Simulation summary

At the HISS level, a C dangling bond (backed by three Si) near the interface of SiO2 on the polar faces of 4H-SiC (model 4) (0.9 Å into the 4H-SiC from interface 2, the C face, (000-1), of 4H-SiC against SiO2) (remark: one site in one model; one charge is only metastable; the same calculation in HSE06 failed its lab check) shows an E_t − E_v (+1/0), 4H-SiC of -0.17 eV.